Simulation summary

MgCdZn4O6 (space group C2/m)
functional: DFT-PBEsol
transverse sound velocity v_t of the polycrystalline aggregate: 3.140 km s⁻¹
Θ_D (elastic): 481.6 K

BaSrCuSi2O7 (space group P21, No. 4)
functional: DFT-r2SCAN
transverse sound velocity v_t of the polycrystalline aggregate: 3.201 km s⁻¹
Θ_D (elastic): 436.0 K